Task: estimate the r2SCAN result for a Sr dopant on a Zr site in baddeleyite (ZrO₂) (spin magnetic moments of 1 and 0 μB in charge states +1 and 0, respectively) (remark: the same atoms are lower as another defect).
Answer: configuration coordinate displacement ΔQ for the +1/0 transition 3.10 amu^½ Å and max. atomic displacement, +1/0 0.35 Å

Task: estimate the LAK on r2SCAN geometries result for an O atom (bonded to 3 In and 1 Zn; 3.99 Å from the defect) at an O vacancy holding two H (charge 0; as two H on metals; the missing O was bonded to 1 Ga and 3 Zn; nearest metals Zn at 1.9 Å, Zn at 2.0 Å, Zn at 2.5 Å, Ga at 3.2 Å and Zn at 3.3 Å) in In-Ga-Zn oxide (amorphous, 2:1:3 metal atomic ratio) (remark: such values missed their lab check; a learned potential made the glass).
Answer: ¹⁷O C_Q -2.71 MHz

Task: estimate the r2SCAN result for an O atom (bonded to 3 In at 2.08 to 2.16 Å) in am-In₂O₃ (defect-free quenched configuration #6) (remark: such values missed their lab check; a learned potential made the glass).
Answer: ¹⁷O C_Q 6.41 MHz and asymmetry parameter of the nuclear quadrupole interaction 0.12

Q: What does PBEsol give for the band of the bend of OH bonded to Ga and In (the 3rd highest in wavenumber of 4 such; 2 modes per cell) at the reacting site before the step O-H* + O-AlCl2* → (O)2AlCl* + HCl (earlier: AlCl3 monomer binds at O-H and loses Cl as HCl) on amorphous InGaZnO₄ slab bearing 6.9 OH per square nanometer of surface (lateral cell size 1.2 nm²) (remark: not checked against measurements; one small patch, and a learned potential made the glass; other bonds also changed, which the equation doesn't show; rough, from few k-points)?
A: The IR band intensity per simulation cell (sum over both field directions parallel to the surface) is 210 km/mol.